Crystal & System & Method & Remark & Core-level C 1s binding-energy shift (relative to C bonded to H and 2 C in gaseous pyrrole, after adding the adsorbate-free surface's work function) [eV] \\
\hline
adsorbate-free Cu(111) & C atom (in a molecule with no bond to the surface; bonded to H and 2 C; one of 2 alike) of intact adsorbed pyrrole, adsorbed at an areal density of 1.14/nm² & RPBE ΔSCF on r2SCAN+rVV10 geometries & not checked against measurements; a charge-transfer final state, so the main line may lie higher & -0.63 \\